First-principles data

Within DD-PBE0 on r2SCAN+rVV10 geometries, rutile TiO2 with 1 Sr for Ti and 2 F for O in 8 formula units (lowest arrangement found, stress-free, space group Imm2) (remark: not checked against measurements) is found to have a calculated energy gap of 4.30 eV.